Calculated properties

Formula & Space group & Case & Theory & Remark & Result \\
\hline
m-HfO$_{2}$ (111) slab in vacuum (P21/c, 6 cation layers) & - & unpassivated, 49 Å² surface cell containing 2 La_Hf and 1 oxygen vacancy, dopants mid-slab & one-shot HSE06 on r²SCAN+rVV10 orbitals and geometries & not checked against measurements & reaction energy for La doping that consumes hexagonal La$_{2}$O$_{3}$ and yields monoclinic HfO$_{2}$ 0.877 eV per La \\
ferroelectric LiNbO$_{3}$ & #161 & potassium interstitial & r2SCAN meta-GGA & the guest may have taken a host atom's site & Bader charge of the K atom in charge state +1 0.79 e \\
bare monoclinic HfO2(001) & - & surface O atom (bonded to 2 Hf, and to Zr of the adsorbate; 0.1 Å above the adsorbate-free surface's top heavy atom) beside intact adsorbed ZrCl4, coverage 0.95 per nm² & r²SCAN+rVV10 & the surface is metastable, as it has a lower form; partly dissociated, with a bond stretched by over 18%; a bond of the surface opens & smallest bonded O–Hf distance 2.02 Å; maximum O–Hf bond length 2.51 Å; bond length between surface O and adsorbate Zr 2.01 Å \\
the reaction SiH2Cl2* → SiH2Cl* + Cl* on Si-terminated tetragonal WSi2(112) precovered with 6.4 Br per nm² & - & 1.24 nm² cell & harmonic transition-state theory on r²SCAN+rVV10//rev-vdW-DF2 & the same calculation in rev-vdW-DF2 missed its lab check on clean surfaces' barriers; the surface itself rearranges; an adsorbed state may be short-lived; the layer has a lower arrangement that the search missed & log10 k$_{f}$(200 °C) in s⁻¹ -9.9; log10 k$_{f}$(300 °C) in s⁻¹ -6.2; log10 k$_{f}$(400 °C) in s⁻¹ -3.6 \\
bare Ru(0001) & - & band of the symmetric Ru-C stretch of CH3 bonded to three Ru (one mode per cell) at the reacting site after the step SiMe3* → SiMe2* + Me* (earlier: SiMe3(NMe2) dissociates at its bond to NMe2), 1.0 nm² cell & GGA-PBEsol & the product may have lower forms & mean bond distance of the stretching bonds 2.233 Å \\
gaseous MnCl(CO)5 & - & name: pentacarbonylchloromanganese & binary-encounter-Bethe (BEB) theory on G0W0 levels//ωB97X-D3(BJ) & not checked against measurements & total electron ionization cross section at 10 eV 0.227 Å²; total electron ionization cross section at 12 eV 1.06 Å²; total electron ionization cross section at 15 eV 2.46 Å²; total electron ionization cross section at 20 eV 5.91 Å²; total electron ionization cross section at 30 eV 12.6 Å²; total electron ionization cross section at 50 eV 19.1 Å² \\
an extra Pd atom in hydrogenated amorphous silicon carbonitride (SiCN:H) with 39% H & - & charge +1, Fermi level at mid-gap, mean over cells' lowest sites & r²SCAN+rVV10 on r²SCAN geometries & not checked against measurements; the glass is a bond-switching model & solution energy relative to bulk Pd 2.56 eV; formation energy with μ_Pd set to the energy of an isolated Pd atom -1.88 eV \\
(110) orthorhombic NiSi surface & #62 & MnP-type structure, axes b < a < c, 16.8 Å slab, relaxed in the 1×1 cell, a corrugated cut whose sides interlock by 0.40 Å, with Si outermost on both sides, for the Ni atom 0.41 Å below the outermost atom & r2SCAN meta-GGA & - & z − z$_{bulk}$ (z along the outward surface normal) -0.23 Å; lateral atomic relaxation from the bulk-truncated position 0.24 Å; Bader effective charge Q -0.55 e; shortest Ni-Si interatomic distance 2.185 Å \\
single-layer NbOI$_{2}$-type NbOFCl in which Cl and F occupy alternate bridge sites and each short metal pair straddles a bridging Cl & - & coherent switching, fixed cell, transition state & r²SCAN+rVV10 & not checked against measurements & d$_{min}$(Nb–O) for Nb with CN = 6 1.82 Å; longest Nb-O distance for 6-coordinate Nb 2.04 Å; Nb–F distance, CN(Nb) = 6 2.10 Å; Nb–Cl distance, CN(Nb) = 6 2.43 Å \\
an O vacancy near the interface of nitrided SiO2 on the polar faces of 4H-SiC & - & 0.6 Å into the amorphous SiO2 from interface 2, the C face, (000-1), of 4H-SiC against nitrided SiO2, total charge 0, reaction: Si-C + H2 → Si-H + H-C & HISS + transition-state theory with a kT/h prefactor & one path at one site in one model; the reactants have a lower arrangement; not checked against measurements & log10(k$_{f}$/s⁻¹) with zero-point energy correction at 125 °C -12.8; log10(k$_{f}$/s⁻¹) with zero-point energy correction at 400 °C -2.1 \\
gas-phase dissociation SbCl2(NHtBu) → SbCl(NHtBu) + Cl & - & - & PBE0-D3(BJ)//ωB97X-D3(BJ) & not checked against measurements & bond dissociation energy (BDE) at 0 K 3.49 eV \\
non-polar orthorhombic (Pbcn) HfO2 with Y on 6.25% of the cation sites and compensating vacancies on 1.56% of the O sites, with the dopants filling adjacent cation planes in turn, normal to the polar phase's c axis & - & Hf$_{30}$Y$_{2}$O$_{63}$ supercell, zero stress & r²SCAN+rVV10 & - & mean Bader charge on Y atoms 2.23 e; mean Bader charge on Hf atoms 2.73 e; mean Bader charge on O atoms -1.37 e \\
gas-phase protolysis Ru(dmpd)2 + CH3OH → Ru(CH3O)(dmpd) + Hdmpd & - & Hdmpd: 2,4-dimethyl-1,3-pentadiene, dmpd: 2,4-dimethylpentadienyl & r²SCAN-D4//ωB97X-D3(BJ) & the same calculation in ωB97M-V missed its lab check on transition metals' reaction enthalpies & ΔH of reaction at 298 K 123.9 kJ/mol \\
amorphous Al2O3 with 7.2 OH per nm² & - & Si atom (in a molecule with no bond to the surface; bonded to 3 H and N) of intact adsorbed SiH3(NiPr2), coverage 0.90 per nm² & r²SCAN ΔSCF on r²SCAN+rVV10 geometries & not checked against measurements; one small patch, and a learned potential made the glass; the surface is metastable, as it has a lower form & ΔBE(Si 2p3/2) vs. Si bonded to 3 H and N in SiH$_{3}$(NiPr$_{2}$)(g) -0.25 eV; initial-state Si 2p3/2 core-level binding-energy shift (reference: Si bonded to 3 H and N in gaseous SiH$_{3}$(NiPr$_{2}$)) 0.61 eV; final-state relaxation contribution to the Si 2p3/2 BE shift with respect to the Si atom bonded to 3 H and N in the gas-phase SiH$_{3}$(NiPr$_{2}$) molecule -0.86 eV \\
amorphous In-Ga mixed oxide with a molar In-to-Ga ratio of 1:5 & - & Ga atom (bonded to 4 O; 2.53 Å from the defect) at interstitial H (charge -1; as a hydroxyl; nearest metals Ga at 2.3 Å, Ga at 2.5 Å, Ga at 2.6 Å, Ga at 2.7 Å and Ga at 2.7 Å) & r2SCAN meta-GGA & not checked against measurements; a learned potential made the glass; metals trap two of the electrons, and in HSE06 such forms are almost never as stable as charge +1; includes a lasting rearrangement of the glass; without the cell's charged background, about 0.2 eV higher per unit of positive charge; with the core hole its sign may differ & initial-state contribution to the Ga 1s binding energy shift from the average over Ga atoms in the defect-free film 0.33 eV; initial-state Ga 1s core-level binding energy shift relative to the same atom in the defect-free structure -0.05 eV \\
amorphous Hf0.5Zr0.5O2 on amorphous SiO2 & - & O atom (bonded to 2 Zr at 2.02 to 2.06 Å and 1 Hf at 2.20 Å; 2.0 Å from the defect's centre; 3.5 Å into the amorphous Hf0.5Zr0.5O2 from the interface) at an O vacancy (charge 0; 2.7 Å into the amorphous Hf0.5Zr0.5O2 from the interface) in a stack & PBEsol ΔSCF on HSE06 geometries & atoms' shifts narrowly missed their lab check; one small model of the interface & oxygen 1s binding energy minus its average over the interior of the amorphous Hf$_{0.5}$Zr$_{0.5}$O$_{2}$ lacking the defect 0.21 eV; oxygen 1s chemical shift excluding final-state screening, referred to the average photoemission line inside the amorphous Hf$_{0.5}$Zr$_{0.5}$O$_{2}$ film without the defect 0.30 eV; O 1s CLS, screening part (ref. mean line inside defect-free a-Hf$_{0.5}$Zr$_{0.5}$O$_{2}$) -0.09 eV \\
GaP (F-43m) with Ge on 1.56% of the P sites (3.9×10²⁰ cm⁻³) & - & periodic array of neutral dopants, at the undoped r2SCAN lattice, no spin-orbit coupling & TASK on r²SCAN geometries & not checked against measurements & ε$_{v}$ − ε$_{F}$ 0.131 eV; E$_{C}$ − E$_{F}$ 2.359 eV \\
MgO & - & nickel incorporated on the magnesium sublattice, spin-polarized, total moment 1 μB at charge state +1 and 2 μB at charge state 0 & HSE06 hybrid DFT & - & mass-weighted lattice relaxation ΔQ between the +1 and 0 charge states 1.55 amu^½ Å; maximum atomic displacement between charge states +1 and 0 0.17 Å \\
Ta-doped β-Ga$_{2}$O$_{3}$ (C2/m, 4.17% of Ga sites substituted, 1.6×10²¹ cm⁻³) & - & periodic supercell, dopant charge state q = 0, site next to 6 O, undoped r2SCAN cell parameters, site point group m, SOC not included & TASK on r²SCAN geometries & not checked against measurements; the band is ill-defined, so it's taken as rigid; dopant states pin the Fermi level, so the carrier count is an estimate & Fermi level position with respect to the conduction band edge (E$_{F}$ − E$_{c}$) 1.088 eV \\
amorphous indium gallium zinc oxide with an atomic ratio of In:Ga:Zn = 2:1:1 & - & random O atom, defect-free & r²SCAN with half a core hole & such values missed their lab check; a learned potential made the glass & 8-site mean of the normalised first moment M$_{1}$/M$_{0}$ of the O K-edge XAS for absorbers bonded to 2 In, 1 Ga and 1 Zn (528–548 eV integration window, 1 eV broadening, calibrated against the measured ZnO peak) 538.82 eV; site-averaged O K-edge XANES centroid for O coordinated by 3 In (6 sites, range 528–548 eV, broadening 1 eV, aligned to the experimental ZnO peak) 538.34 eV; spectral centroid E$_{c}$ of the O K-edge absorption over 528–548 eV at 1 eV broadening, calibrated using the measured ZnO peak and averaged over the 7 sites with 3 In + 1 Ga coordination 538.63 eV; spectral centroid E$_{c}$ of the O K-edge absorption over 528–548 eV at 1 eV broadening, calibrated using the measured ZnO peak and averaged over the 7 sites with 3 In + 1 Zn coordination 538.41 eV; site-averaged O K-edge XANES centroid for O coordinated by 4 In (7 sites, range 528–548 eV, broadening 1 eV, aligned to the experimental ZnO peak) 538.35 eV; spectral centroid E$_{c}$ of the O K-edge absorption over 528–548 eV at 1 eV broadening, calibrated using the measured ZnO peak and averaged over the 6 sites with 1 In + 2 Ga coordination 538.93 eV \\
clean Ag(100) surface after uptake of 18.1 O atoms/nm² & - & reaction H2O(g) → O(surface) + H2(g), surface unit cell of 1.33 nm² & RPBE//r²SCAN+rVV10 & r2SCAN+rVV10 missed its lab check; a rebuilt layer, which a real surface needn't reach; the slab may be too thin & mean energy of reaction for building up this coverage from zero 2.33 eV \\
defect complex of an oxygen vacancy and an added sulfur atom near the a-Al$_{2}$O$_{3}$/a-InGa$_{3}$Zn$_{2}$O$_{8}$ heterointerface & - & depth in a-InGa$_{3}$Zn$_{2}$O$_{8}$ = 0.3 Å, relative to interface 1 & HSE06 hybrid DFT & one site in one model; includes a wider rearrangement of the stack; a lower structure may be missing; the passivant doesn't stay bonded at the defect; an unsure charge correction; its depth differs with its charge; not checked against measurements & binding energy of S relative to a free S atom (positive if bound), Fermi level at the VBM of amorphous InGa$_{3}$Zn$_{2}$O$_{8}$ 10.00 eV; binding energy E$_{b}$ referenced to an isolated S atom, positive for a bound state, for the Fermi level at the middle of the amorphous InGa$_{3}$Zn$_{2}$O$_{8}$ band gap 4.27 eV \\
Ru substituting for Mo at the coincidence interface of tetragonal MoSi$_{2}$(110) with Ti-terminated TiN(111) & - & A = 0.71 nm² per solute, coincidence lattice of 4:9 surface meshes, azimuthal rotation 0.1°, TiN strained by 0.9% and 0.6% & GGA-PBEsol & not checked against measurements; an idealized interface, with no sites tried inside the TiN & solute segregation energy to the energetically preferred site from a substitutional site in bulk MoSi$_{2}$ (negative if bound) -0.83 eV \\
SiH$_{3}$* on CO-precovered Ni-terminated δ-Ni$_{2}$Si(100) (cell axes ordered b < a < c, 5.7 CO per nm²) & - & 1.05 nm² surface supercell & rev-vdW-DF2 & this method missed its lab check on clean surfaces; the layer rearranges into a higher form than its reference, and a lower one may exist & formation energy (reference species: SiH$_{4}$(g), H$_{2}$(g)) -1.13 eV; change in adsorption energy relative to the clean surface (positive = weaker binding) 0.74 eV \\
cubic OsSi & #221 & free-standing (110) slab, 0.62 nm thick,, number of atomic layers: 3, T: 300 K, transport axis: [001] & PBEsol on rescaled r²SCAN geometries & not checked against measurements & ballistic conductance per width G/W at -0.2 eV relative to the Fermi level 7.40 G₀/nm; ballistic conductance per width G/W at -0.1 eV relative to the Fermi level 8.52 G₀/nm; ballistic conductance per width G/W at +0.1 eV relative to the Fermi level 7.61 G₀/nm; ballistic conductance per width G/W at +0.2 eV relative to the Fermi level 7.80 G₀/nm \\
clean (110) surface of RuO$_{2}$ & - & reaction WF6 → WF5* + F* (dissociative adsorption), surface cell area 1.18 nm² & RPBE//r²SCAN+rVV10 & not checked against measurements; its electronic state is in doubt; r2SCAN+rVV10's magnetism here may be an artefact & adsorption energy before reaction, E(adsorbed) − E(separated) 0.21 eV; E$_{rxn}$ (product vs. separated reactants) -0.54 eV; reaction energy at the most stable site found, from separated reactants to product -0.69 eV \\
Si & - & vanadium interstitial neighboring gold on a lattice site, charge -1, spin 3/2, about C3v symmetry, nucleus: V with 9 Si at 2.49 to 2.72 Å and 1 Au at 2.61 Å, part of the defect and with the most spin & r²SCAN on HSE06 geometries & transition-metal guests' couplings missed their lab check; sensitive to the k-mesh; rough, as it's sensitive to the k-mesh; the orbital term is left out, and may be large & isotropic hyperfine constant a$_{iso}$ of vanadium-51 44.5 MHz; vanadium-51 axial hyperfine parameter b (with A∥ = a + 2b) -5.54 MHz \\
GaN & - & scandium–manganese complex (Sc$_{Ga}$–Mn$_{Ga}$), charge 0, spin 2, about Cs symmetry, nucleus: Ga with 4 N at 1.93 to 1.96 Å, 3.22 Å from the atom with the most spin, mean of 2 alike & DD-PBE0 on HSE06 geometries & - & ⁶⁹Ga nuclear quadrupole coupling eQV_zz/h -7.03 MHz; spin density integrated over the atom's Voronoi cell 0.012 electrons \\
gaseous IrO4 & - & name: iridium tetroxide & CCSD(T)//ωB97X-D3(BJ) & not checked against measurements; a large triples correction; this method's vertical and adiabatic electronic energies are in an impossible order, so at least one is poor & vertical IP 9.61 eV; adiabatic ionisation potential (AIP) 9.75 eV \\
InP & - & carbon–carbon complex (C$_{P}$–C$_{P}$), charge +1, spin 1/2, about Cs symmetry, nucleus: C with 1 C at 1.26 Å and 1 In at 2.35 Å, part of the defect, 4.14 Å from the atom with the most spin & PBEsol on HSE06 geometries & this charge is never the stable one & ¹³C Fermi contact term a -2.33 MHz; dipolar ¹³C hyperfine coupling constant T (A∥ = a$_{iso}$ + 2T) 0.11 MHz; spin density integrated over the atom's Voronoi cell 0.001 electrons \\
added fluorine atom in amorphous W$_{4}$N & - & one cell, most stable site, distances to neighboring W atoms 2.08, 2.10 and 2.24 Å, without ZPE correction & r2SCAN meta-GGA & not checked against measurements; the glass itself settled at a site, which makes this unsure; a most stable site has a host atom moved to another place, and a lower one may have been missed; a learned potential made the glass & energy of solution per solute atom at the most favorable site with respect to gas-phase F$_{2}$ -2.20 eV \\
five-coordinate site of ScF$_{3}$(100) & - & ligand transfer F* + AlCl(CH3)2 → CH3* + AlFCl(CH3), which hands CH3 to a top Sc atom (originally bonded to 5 F; already with 2 CH3 in place of as many F), surface unit cell of 1.62 nm² & ωB97M-V//r²SCAN+rVV10 & not checked against measurements; a ligand lies under the surface in that form & E$_{rxn}$ for the most stable form of the surface found, isolated reactants to isolated products 0.72 eV \\